Simulation summary

* Ti2PdPtGa2 (P-6m2): DFT (r2SCAN) closest Pd–Ga contact distance 2.52 Å, closest Pt–Ga contact distance 2.52 Å, Ti–Ti nearest-neighbor distance 2.71 Å
* Ca₂Pt₃Ge₄ (Cmce): DFT (r2SCAN) closest Pt–Ge contact distance 2.52 Å, closest Ca–Ge contact distance 3.04 Å
* BaTi4Se8 (R-3m): r2SCAN+rVV10 closest Ti–Se contact distance 2.55 Å, closest Ba–Se contact distance 3.19 Å
* Rb₄KNaBi₂ (P6̄m2): r2SCAN+rVV10 closest K–Bi contact distance 3.48 Å, closest Na–Bi contact distance 3.48 Å, Rb–Rb nearest-neighbor distance 3.79 Å
* Sr3Zn2 (R-3c): DFT (r2SCAN) Zn–Zn nearest-neighbor distance 2.44 Å, closest Sr–Zn contact distance 3.28 Å
* Ti₆TaNb₂ (Ibam): DFT (r2SCAN) Nb–Nb nearest-neighbor distance 2.73 Å, Ti–Ti nearest-neighbor distance 2.74 Å, closest Ti–Ta contact distance 2.79 Å
* Pd₂Ag₂AuIn₂ (C2/m): DFT (r2SCAN) closest Pd–In contact distance 2.74 Å, closest Ag–In contact distance 2.85 Å, closest Pd–Au contact distance 2.89 Å
* TlBa₂PuF₈ (I4̄m2): DFT (r2SCAN) closest Pu–F contact distance 2.42 Å, closest Ba–F contact distance 2.67 Å, closest Tl–F contact distance 2.79 Å
* Ca₅Mg₄ (I4/mmm): DFT (r2SCAN) Mg–Mg nearest-neighbor distance 3.14 Å, closest Ca–Mg contact distance 3.46 Å, Ca–Ca nearest-neighbor distance 3.48 Å
* Rb₅OsO₆ (C2/m): DFT (r2SCAN) closest Os–O contact distance 1.90 Å, closest Rb–O contact distance 2.71 Å
* Na₄NpSb₃Te₈ (R3̄m): r2SCAN+rVV10 closest Sb–Te contact distance 3.09 Å, closest Np–Te contact distance 3.14 Å, closest Na–Te contact distance 3.18 Å
* Rb2PtBr2F4 (I4/mmm): DFT (r2SCAN) closest Pt–F contact distance 1.96 Å, closest Pt–Br contact distance 2.46 Å, closest Rb–F contact distance 3.26 Å